Computed values

[r2SCAN+rVV10] Y4SiSbSe2 (#10): number of electrons in occupied 4d states per Y atom = 2.0, occupied Y 4d band centre relative to EF = -3.21 eV, number of electrons in occupied 3p states per Si atom = 3.3, occupied Si 3p band centre relative to EF = -1.87 eV, number of electrons in occupied 5s states per Sb atom = 1.5, occupied Sb 5s band centre relative to EF = -9.85 eV
[r2SCAN meta-GGA] Zr4C3N (#166): number of electrons in occupied 4d states per Zr atom = 2.6, occupied Zr 4d band centre relative to EF = -3.74 eV, number of electrons in occupied 2p states per C atom = 3.3, occupied C 2p band centre relative to EF = -3.08 eV, number of electrons in occupied 2p states per N atom = 4.2, occupied N 2p band centre relative to EF = -4.55 eV
[r2SCAN meta-GGA] ScHf5Fe6 (Immm): number of electrons in occupied 3d states per Sc atom = 1.9, occupied Sc 3d band centre relative to EF = -1.88 eV, number of electrons in occupied 5d states per Hf atom = 3.2, occupied Hf 5d band centre relative to EF = -2.33 eV, number of electrons in occupied 3d states per Fe atom = 7.0, occupied Fe 3d band centre relative to EF = -1.50 eV
[r2SCAN meta-GGA] ScZnIn (#44): number of electrons in occupied 3d states per Sc atom = 2.0, occupied Sc 3d band centre relative to EF = -1.62 eV, number of electrons in occupied 3d states per Zn atom = 9.9, occupied Zn 3d band centre relative to EF = -7.61 eV, number of electrons in occupied 5s states per In atom = 1.3, occupied In 5s band centre relative to EF = -6.28 eV
[r2SCAN+U] NiCr2GeO6 (#146): number of electrons in occupied 3d states per Ni atom = 8.2, occupied Ni 3d band center relative to the valence band maximum = -2.85 eV, number of electrons in occupied 3d states per Cr atom = 4.1, occupied Cr 3d band center relative to the valence band maximum = -2.11 eV, number of electrons in occupied 4s states per Ge atom = 0.6, occupied Ge 4s band center relative to the valence band maximum = -8.04 eV
[r2SCAN meta-GGA] LaGd2Mg3CdIn2 (#38): number of electrons in occupied 5d states per La atom = 2.5, occupied La 5d band centre relative to EF = -1.36 eV, number of electrons in occupied 4f states per La atom = 0.1, occupied La 4f band centre relative to EF = -0.83 eV, number of electrons in occupied 5d states per Gd atom = 2.3, occupied Gd 5d band centre relative to EF = -1.35 eV
[r2SCAN meta-GGA] Ag3Mg4Mo6O24 (#2): number of electrons in occupied 4d states per Ag atom = 9.6, occupied Ag 4d band centre relative to EF = -2.33 eV, number of electrons in occupied 4d states per Mo atom = 3.4, occupied Mo 4d band centre relative to EF = -4.94 eV, number of electrons in occupied 2p states per O atom = 4.9, occupied O 2p band centre relative to EF = -3.32 eV
[r2SCAN meta-GGA] Mn4CoGaN2 (#187): number of electrons in occupied 3d states per Mn atom = 5.5, occupied Mn 3d band centre relative to EF = -3.12 eV, number of electrons in occupied 3d states per Co atom = 7.8, occupied Co 3d band centre relative to EF = -2.11 eV, number of electrons in occupied 4s states per Ga atom = 1.2, occupied Ga 4s band centre relative to EF = -6.88 eV
[r2SCAN meta-GGA] PbScO2F (#99): number of electrons in occupied 6s states per Pb atom = 1.8, occupied Pb 6s band center relative to the valence band maximum = -5.44 eV, number of electrons in occupied 6p states per Pb atom = 1.0, occupied Pb 6p band center relative to the valence band maximum = -2.64 eV, number of electrons in occupied 3d states per Sc atom = 1.1, occupied Sc 3d band center relative to the valence band maximum = -3.16 eV
[r2SCAN+rVV10] C6H4ClN3O4 (#4): number of electrons in occupied 2p states per C atom = 2.5, occupied C 2p band center relative to the valence band maximum = -5.22 eV, number of electrons in occupied 1s states per H atom = 0.5, occupied H 1s band center relative to the valence band maximum = -6.70 eV, number of electrons in occupied 2p states per O atom = 4.4, occupied O 2p band center relative to the valence band maximum = -3.57 eV
[r2SCAN+rVV10] LiTl3U2S6 (C2/m): number of electrons in occupied 6s states per Tl atom = 1.9, occupied Tl 6s band centre relative to EF = -5.22 eV, number of electrons in occupied 6p states per Tl atom = 0.9, number of electrons in occupied 6d states per U atom = 2.4, number of electrons in occupied 5f states per U atom = 2.9, occupied U 5f band centre relative to EF = -1.18 eV
[r2SCAN+U+rVV10] K2VBr4 (Cmmm): number of electrons in occupied 3p states per K atom = 6.0, occupied K 3p band center relative to the valence band maximum = -13.30 eV, number of electrons in occupied 3d states per V atom = 3.6, occupied V 3d band center relative to the valence band maximum = -0.79 eV, number of electrons in occupied 4p states per Br atom = 5.6, occupied Br 4p band center relative to the valence band maximum = -2.70 eV
[r2SCAN meta-GGA] Rh2ZnIn2 (#71): number of electrons in occupied 4d states per Rh atom = 8.6, occupied Rh 4d band centre relative to EF = -2.31 eV, number of electrons in occupied 3d states per Zn atom = 10, occupied Zn 3d band centre relative to EF = -7.27 eV, number of electrons in occupied 5s states per In atom = 1.1, occupied In 5s band centre relative to EF = -5.97 eV
[r2SCAN meta-GGA] Sc2Ta4In3C3 (C2/c): number of electrons in occupied 3d states per Sc atom = 1.9, occupied Sc 3d band centre relative to EF = -2.59 eV, number of electrons in occupied 5d states per Ta atom = 3.9, occupied Ta 5d band centre relative to EF = -3.30 eV, number of electrons in occupied 5s states per In atom = 1.1, occupied In 5s band centre relative to EF = -5.88 eV
[r2SCAN meta-GGA] Ca2RhIrGe2 (#72): number of electrons in occupied 4p states per Ge atom = 3.3, occupied Ge 4p band centre relative to EF = -3.41 eV
[r2SCAN+rVV10] CeAg2Br8 (#12): number of electrons in occupied 4d states per Ag atom = 9.8, occupied Ag 4d band center relative to the valence band maximum = -2.62 eV, number of electrons in occupied 5d states per Ce atom = 2.1, number of electrons in occupied 4f states per Ce atom = 1.0, occupied Ce 4f band center relative to the valence band maximum = -1.04 eV, number of electrons in occupied 4p states per Br atom = 5.2
[r2SCAN meta-GGA] ZrNi8Zn3 (#156): number of electrons in occupied 4d states per Zr atom = 3.4, occupied Zr 4d band centre relative to EF = -2.84 eV, number of electrons in occupied 3d states per Ni atom = 8.9, occupied Ni 3d band centre relative to EF = -2.07 eV, number of electrons in occupied 3d states per Zn atom = 10, occupied Zn 3d band centre relative to EF = -7.35 eV
[r2SCAN meta-GGA] LiCu6Al (#187): number of electrons in occupied 3d states per Cu atom = 9.8, occupied Cu 3d band centre relative to EF = -3.23 eV, number of electrons in occupied 3p states per Al atom = 3.0, occupied Al 3p band centre relative to EF = -3.88 eV
[r2SCAN meta-GGA] ZrCoCuSi2 (I-4m2): number of electrons in occupied 3p states per Si atom = 3.1, occupied Si 3p band centre relative to EF = -4.33 eV
[r2SCAN+rVV10] Ho2Te5O13 (#2): number of electrons in occupied 2p states per O atom = 5.0, occupied O 2p band center relative to the valence band maximum = -2.70 eV
[r2SCAN meta-GGA] Y3PdIn3Ge2 (#189): number of electrons in occupied 5p states per In atom = 2.2, occupied In 5p band centre relative to EF = -3.52 eV, number of electrons in occupied 4s states per Ge atom = 1.3, occupied Ge 4s band centre relative to EF = -9.06 eV, number of electrons in occupied 4p states per Ge atom = 3.0, occupied Ge 4p band centre relative to EF = -3.10 eV
[r2SCAN meta-GGA] Sc2Pd9Cu (#123): number of electrons in occupied 3d states per Sc atom = 1.7, occupied Sc 3d band centre relative to EF = -2.70 eV, number of electrons in occupied 4d states per Pd atom = 9.3, occupied Pd 4d band centre relative to EF = -2.72 eV, number of electrons in occupied 3d states per Cu atom = 9.8, occupied Cu 3d band centre relative to EF = -2.09 eV
[r2SCAN+U] KTlNpCl6 (#163): number of electrons in occupied 5f states per Np atom = 3.8, occupied Np 5f band center relative to the valence band maximum = -0.87 eV, number of electrons in occupied 3p states per Cl atom = 5.4, occupied Cl 3p band center relative to the valence band maximum = -1.61 eV
[r2SCAN meta-GGA] La2GaAlO6 (#12): number of electrons in occupied 5d states per La atom = 1.1, occupied La 5d band center relative to the valence band maximum = -2.39 eV, number of electrons in occupied 4f states per La atom = 0.2, occupied La 4f band center relative to the valence band maximum = -1.54 eV, number of electrons in occupied 4s states per Ga atom = 0.5, occupied Ga 4s band center relative to the valence band maximum = -6.14 eV